{"formula": "rhombohedral ScBN2", "sg": "R-3m", "xc": "rev-vdW-DF2", "remark": "doubtful: it includes the strain energy of another functional's geometry", "formation energy [eV per atom]": -0.47}
{"formula": "Co2Si-type Ni2Ge", "case": "+1.5% biaxial strain parallel to (010)", "xc": "CHGNet 0.3.0 (machine-learned potential)", "energy relative to the unstrained cell [meV/atom]": 1.473, "mean in-plane stress, positive in tension [GPa]": 1.381}